- TaNb2Ge2 [P4/mbm]: r2SCAN DOS within ~0.2 eV of EF 0.526 states/eV per atom
- TiAu8 [I4/mmm]: SevenNet-0 (machine-learned potential) volume per atom 17.8 Å³/atom
- Y2NiN2 [I4/mmm], (110) surface plane, 9.7 Å film: LDA (remark: doubtful: it includes the strain energy of another functional's geometry) surface formation energy 1.32 J/m2
- Ti3Ni3Ge2Si [P-62m], (10-10) surface plane, 16.0 Å film: LDA (remark: doubtful: it includes the strain energy of another functional's geometry) surface formation energy 2.68 J/m2
- Zr3Pd5 [P4/mmm], neutral missing Zr atom (v_{Zr}) (14-fold site), 32-atom cell: r2SCAN DOS within ~0.4 eV of EF 0.564 states/eV per atom
- LaYCrN4 [P21/m], (100) surface, 10.5 Å film: r2SCAN calculated min. direct gap 1.454 eV
- Nb2WMo6 [C2/m], (001) surface plane, 9.8 Å film: PBEsol electron work function 3.73 eV
- GeP, neutral P-on-Ge antisite defect (P_{Ge}) in a sheet, 48-atom cell, P-rich: MS0 (remark: doubtful: it includes the strain energy of another functional's geometry) formation energy E_f 1.31 eV
- CaZn2Sb2 [Amm2], Sn substituting for Sb (Sn_{Sb}) (8-fold site), 1 in 12: r2SCAN+SOC DOS within ~0.4 eV of EF 0.182 states/eV per atom
- Rh2PtIn [I4/mmm], neutral In-on-Pt antisite, 32-atom cell: r2SCAN avg. 1NN radial relaxation around the defect (+ outward, − inward) 0.035 Å, maximum host-atom displacement Δr_max 0.081 Å
- Mg3Pd2Ag3 [P-62m], Cd substituting for Mg (Cd_{Mg}), 1 in 9: HSE03 DOS within ~0.4 eV of EF 0.291 states/eV per atom
- PtPd3 [I4/mmm], (100) surface, 3.9 Å film: PBEsol DOS within ~0.2 eV of EF 2.007 states/eV per atom
- AgIn2Ga9 [P4/mmm], neutral Ga vacancy (site 2 of 4), 24-atom cell, from the pure elements: r2SCAN formation energy E_f -0.19 eV
- Ba2HgPSb [P2_1/m], (010) surface plane, 11.7 Å film: HISS+SOC calculated min. direct gap 1.127 eV
- Cs2NH5 [Cm], (010) surface plane, 10.9 Å film: HSE06 slab thickness between the outermost nuclei 10.56 Å, minimum interatomic distance 1.014 Å
- Au4In3Sb [I4/mmm], Al substituting for In (Al_{In}) (site 1 of 2), 1 in 12: HSE06 (remark: doubtful) DOS within ~0.4 eV of EF 0.283 states/eV per atom